Within PBE0-D3(BJ), the gas-phase reaction PtCl2(tmeda) → PtCl(tmeda) + Cl (tmeda: tetramethylethylenediamine) is found to have a Pt-Cl distance to the leaving ligand in the reactant of 2.276 Å, a total Wiberg-Mayer bond order to the leaving ligand of 0.56, a relaxed force constant of the bond that breaks of 218 N/m, a Bader charge on the leaving ligand in the reactant of -0.53 e and an electronic dissociation energy to unrelaxed fragments of 418 kJ/mol.